Calculated properties

With B2GP-PLYP-D3(BJ)//ωB97X-D3(BJ), we obtain for the gas-phase dissociative electron attachment e⁻ + InMeF(dmp) → InMe(dmp) + F⁻ (dmp: 3-dimethylaminopropyl) (remark: not checked against measurements) a thermodynamic threshold energy at 0 K of 2.10 eV.
With PBE0-D3(BJ)//ωB97X-D3(BJ), we obtain for the gas-phase dissociative ionization e⁻ + SnMe2(NH2) → SnMe(NH2) + CH3⁺ + 2 e⁻ (remark: not checked against measurements) a thermodynamic threshold energy at 0 K of 11.26 eV.
Calculations on the gas-phase ion-pair formation e⁻ + Nb(O)Me3 → Nb(O)Me2⁺ + CH3⁻ + e⁻ with r2SCAN-D4//ωB97X-D3(BJ) (remark: not checked against measurements) yield a thermodynamic threshold energy at 0 K of 10.37 eV.
Calculations on the gas-phase dissociative electron attachment e⁻ + Hf(CF3)(OMe)3 → Hf(CF3)(OMe)2 + OCH3⁻ with B2GP-PLYP-D3(BJ)//ωB97X-D3(BJ) (remark: not checked against measurements) yield a thermodynamic threshold energy at 0 K of 4.04 eV.
Calculations on the dipolar dissociation (DD) channel e⁻ + SiBr2I → I⁻ + [SiBr2]⁺ + e⁻ (gas phase) with PBE0-D3(BJ)//ωB97X-D3(BJ) (remark: not checked against measurements) yield a thermodynamic threshold energy at 0 K of 7.80 eV.
Calculations on the gas-phase dissociative electron attachment e⁻ + AsEt2 → AsEt + C2H5⁻ with r2SCAN-D4//ωB97X-D3(BJ) (remark: not checked against measurements) yield a thermodynamic threshold energy at 0 K of 2.70 eV.
With PBE0-D3(BJ)//ωB97X-D3(BJ), we obtain for the dipolar dissociation (DD) channel e⁻ + SeO2Cl2 → O⁻ + [SeOCl2]⁺ + e⁻ (gas phase) (remark: not checked against measurements) a thermodynamic threshold energy at 0 K of 11.50 eV.
Calculations on the gas-phase dissociative ionization e⁻ + Hf(NMe2)(OEt) → Hf(OEt) + NMe2⁺ + 2 e⁻ with B2GP-PLYP-D3(BJ)//ωB97X-D3(BJ) (remark: not checked against measurements; a ground state's spin is unsure; the ion is taken intact, though it has a lower isomer) yield a thermodynamic threshold energy at 0 K of 12.81 eV.
Calculations on the gas-phase dissociative ionization e⁻ + FeH(CO)4 → FeH(CO)3⁺ + CO + 2 e⁻ with ωB97M-V//ωB97X-D3(BJ) (remark: not checked against measurements; far from the other functionals) yield a thermodynamic threshold energy at 0 K of 8.64 eV.
Calculations on the gas-phase dissociative ionization e⁻ + TiCpMe3 → TiMe3⁺ + Cp + 2 e⁻ with B2GP-PLYP-D3(BJ)//ωB97X-D3(BJ) (remark: not checked against measurements) yield a thermodynamic threshold energy at 0 K of 10.89 eV.
Calculations on dissociative ionization of gas-phase AsOF3 by electron impact to give AsF3⁺ + O + 2e⁻ with PBE0-D3(BJ)//ωB97X-D3(BJ) (remark: not checked against measurements) yield a thermodynamic threshold energy at 0 K of 14.88 eV.
With PBE0-D3(BJ)//ωB97X-D3(BJ), we obtain for the ReCl + Cl⁺ + 2e⁻ channel in the electron ionization of gas-phase ReCl2 (remark: not checked against measurements; a ground state's spin is unsure) a thermodynamic threshold energy at 0 K of 17.59 eV.
With r2SCAN-D4//ωB97X-D3(BJ), we obtain for the gas-phase dissociative electron attachment e⁻ + SiMe2(NEt2) → SiMe(NEt2) + CH3⁻ (remark: not checked against measurements) a thermodynamic threshold energy at 0 K of 2.25 eV.
With ωB97M-V//ωB97X-D3(BJ), we obtain for dissociative electron attachment to gas-phase CFClBrI yielding CFClBr⁻ + I (remark: not checked against measurements) a thermodynamic threshold energy at 0 K of -0.40 eV.
Calculations on the F⁺ + Mn + 2e⁻ channel in the electron ionization of gas-phase MnF with r2SCAN-D4//ωB97X-D3(BJ) (remark: not checked against measurements) yield a thermodynamic threshold energy at 0 K of 22.69 eV.
Calculations on the gas-phase dissociative electron attachment e⁻ + CH2=CMeCOOMe → CH3OCO⁻ + CH3CCH2 (parent molecule: methyl methacrylate) with PBE0-D3(BJ)//ωB97X-D3(BJ) (remark: not checked against measurements) yield a thermodynamic threshold energy at 0 K of 3.11 eV.
With r2SCAN-D4//ωB97X-D3(BJ), we obtain for the gas-phase dissociative electron attachment e⁻ + SiF3(OPh) → SiF3 + OPh⁻ (remark: not checked against measurements) a thermodynamic threshold energy at 0 K of 2.11 eV.
With PBE0-D3(BJ)//ωB97X-D3(BJ), we obtain for the gas-phase dissociative ionization e⁻ + BH3(OMe2) → BH2(OMe2)⁺ + H + 2 e⁻ (remark: not checked against measurements) a thermodynamic threshold energy at 0 K of 9.28 eV.
Calculations on the gas-phase dissociative ionization e⁻ + C2H → C2 + H⁺ + 2 e⁻ (parent molecule: ethynyl radical) with r2SCAN-D4//ωB97X-D3(BJ) (remark: not checked against measurements) yield a thermodynamic threshold energy at 0 K of 18.53 eV.
Calculations on the gas-phase dissociative ionization e⁻ + RhCp(PF3) → RhCp⁺ + PF3 + 2 e⁻ with r2SCAN-D4//ωB97X-D3(BJ) (remark: not checked against measurements; a ground state's spin is unsure) yield a thermodynamic threshold energy at 0 K of 8.65 eV.
Calculations on the gas-phase dissociative electron attachment e⁻ + Ga(vinyl)2 → Ga(vinyl)⁻ + C2H3 with B2GP-PLYP-D3(BJ)//ωB97X-D3(BJ) (remark: not checked against measurements) yield a thermodynamic threshold energy at 0 K of 1.78 eV.
With ωB97M-V//ωB97X-D3(BJ), we obtain for the polar dissociation of an isolated Mo(C6H6)(CO)3 molecule to Mo(CO)3⁻ and C6H6⁺ by electron impact (remark: not checked against measurements) a thermodynamic threshold energy at 0 K of 10.65 eV.
With r2SCAN-D4//ωB97X-D3(BJ), we obtain for the gas-phase ion-pair formation e⁻ + WCl5(AsH3) → WCl5⁻ + AsH3⁺ + e⁻ (remark: not checked against measurements) a thermodynamic threshold energy at 0 K of 7.05 eV.
With PBE0-D3(BJ)//ωB97X-D3(BJ), we obtain for the gas-phase dissociative electron attachment e⁻ + PH2(NEtMe) → PH(NEtMe) + H⁻ (remark: not checked against measurements) a thermodynamic threshold energy at 0 K of 2.40 eV.
Calculations on the WCl + H⁺ + 2e⁻ channel in the electron ionization of gas-phase WHCl with r2SCAN-D4//ωB97X-D3(BJ) (remark: not checked against measurements) yield a thermodynamic threshold energy at 0 K of 16.56 eV.
With PBE0-D3(BJ)//ωB97X-D3(BJ), we obtain for OH⁻ formation from gaseous Co(OH)2 by electron-induced ion-pair dissociation, leaving Co(OH)⁺ (remark: not checked against measurements) a thermodynamic threshold energy at 0 K of 10.59 eV.
Calculations on the gas-phase dissociative ionization e⁻ + TeH(tBu) → Te(tBu)⁺ + H + 2 e⁻ with PBE0-D3(BJ)//ωB97X-D3(BJ) (remark: not checked against measurements) yield a thermodynamic threshold energy at 0 K of 10.55 eV.
With r2SCAN-D4//ωB97X-D3(BJ), we obtain for the gas-phase dissociative electron attachment e⁻ + SiH3(SH) → SiH3⁻ + SH (remark: not checked against measurements) a thermodynamic threshold energy at 0 K of 2.29 eV.
With B2GP-PLYP-D3(BJ)//ωB97X-D3(BJ), we obtain for the gas-phase dissociative electron attachment e⁻ + AlH(tBu) → Al(tBu) + H⁻ (remark: not checked against measurements) a thermodynamic threshold energy at 0 K of 1.45 eV.
With PBE0-D3(BJ)//ωB97X-D3(BJ), we obtain for the electron-attachment-induced cleavage of vapor-phase CHFBr2 into neutral CHBr2 and the atomic fluorine anion (remark: not checked against measurements) a thermodynamic threshold energy at 0 K of 1.25 eV.
Calculations on the gas-phase dissociative electron attachment e⁻ + InMe(CF3) → In(CF3) + CH3⁻ with PBE0-D3(BJ)//ωB97X-D3(BJ) (remark: not checked against measurements) yield a thermodynamic threshold energy at 0 K of 1.06 eV.
Calculations on dissociative ionization of gas-phase TeOBr by electron impact to give TeBr⁺ + O + 2e⁻ with CCSD(T)//ωB97X-D3(BJ) (remark: not checked against measurements) yield a thermodynamic threshold energy at 0 K of 12.23 eV.